{"formula": "ordered MgSn₀.₅Si₀.₅N₂", "sg": "I-42m", "xc": "PET-OMat-S+D3(BJ) (machine-learned potential)", "elastic constant C44 [GPa]": 111.7, "Poisson's ratio (Hill average)": 0.279, "longitudinal speed of sound in a polycrystal [km/s]": 7.770, "transverse speed of sound in a polycrystal [km/s]": 4.300, "elastic Debye temperature [K]": 621.2}
{"formula": "Ta₂AlC", "sg": "R3m", "xc": "PET-OMat-S (machine-learned potential)", "elastic constant C44 [GPa]": 127.4, "Poisson's ratio (Hill average)": 0.253, "longitudinal speed of sound in a polycrystal [km/s]": 5.423, "transverse speed of sound in a polycrystal [km/s]": 3.119, "elastic Debye temperature [K]": 422.6, "experimental value": "Ta2AlC (211 MAX phase, P63/mmc): Poisson's ratio 0.2, longitudinal speed of sound 5350 m/s, transverse speed of sound 3250 m/s, Debye temperature 326 K (calorimetric)"}
{"formula": "LaTiO", "sg": "P4/nmm", "xc": "MACE-MPA-0 (machine-learned potential)", "elastic constant C44 [GPa]": 37.13, "Poisson's ratio (Hill average)": 0.318, "longitudinal speed of sound in a polycrystal [km/s]": 5.047, "transverse speed of sound in a polycrystal [km/s]": 2.609, "elastic Debye temperature [K]": 333.9}
{"formula": "ordered Ti₂Ga₀.₅In₀.₅", "sg": "P-6m2", "xc": "HSE06 hybrid DFT", "elastic constant C44 [GPa]": 68.09, "Poisson's ratio (Hill average)": 0.265, "longitudinal speed of sound in a polycrystal [km/s]": 5.990, "transverse speed of sound in a polycrystal [km/s]": 3.389, "elastic Debye temperature [K]": 435.4}